Simulation summary

| Compound | Space group | Method | Density of states within about 0.2 eV of the Fermi level [states/eV per atom] |
|---|---|---|---|
| monoclinic NbNi3Al4 | Pm | r2SCAN+rVV10 | 0.676 |